Simulation summary

1. SiN* → N* + Si* on Al-terminated RuAl(100): harmonic transition-state theory on RPBE//rev-vdW-DF2 200 °C forward rate constant, log10(k/s⁻¹) -1.8, 300 °C forward rate constant, log10(k/s⁻¹) 0.8, 400 °C forward rate constant, log10(k/s⁻¹) 2.6, log10 of the reverse rate coefficient in s⁻¹ per surface site at 300 °C, for unit coverages of the reacting species 0.2
2. wurtzite GaN doped with 8.33% Gd on the cation sites, (0001) film at +2% biaxial strain, one quasi-random Ga44Gd4N48 cell, single domain: r²SCAN (remark: not checked against measurements) e33 piezoelectric coefficient 1.27 C/m², e31 piezoelectric coefficient -0.28 C/m², e15 piezoelectric coefficient -0.17 C/m², e31,f -0.68 C/m²